First-principles data

| Crystal | Space group | Case | Functional | E_vac − EF [eV] |
|---|---|---|---|---|
| PtTm₂ (100) | Pnma | top layer a half layer of Tm, then Tm | r2SCAN | 2.80 |
| V12O29 | C2/m | (100) surface, ending in half a plane of O over O and O | r2SCAN | 7.38 |
| Ruddlesden–Popper V₃Sr₄O₁₀ (101) | - | top layer VO, then O and Sr | r2SCAN | 2.39 |
| Os₄NdB₄ (110) | P4₂/n | top layer B, then Os | r2SCAN | 5.23 |
| NbTi₂C₂ (101̄) | C2/c | top layer NbTi2C2, then NbTi2C2 | r2SCAN | 3.84 |
| In₅Ag₂Mg₄ (001) | P2/m | top layer a half layer of In, then MgIn | r2SCAN | 4.03 |
| AlPd₄Ni (110) | Cmmm | top layer Pd, then Ni | r2SCAN | 4.55 |
| Mo₆W₃NbTa₂ (011) | Immm | top layer Nb, then Mo | r2SCAN | 3.63 |